DFT results

DFT-r2SCAN gives the yttrium tantalum niobium oxide Y2TaNbO8 [#3] a cell volume per atom of 12.3 Å3/atom.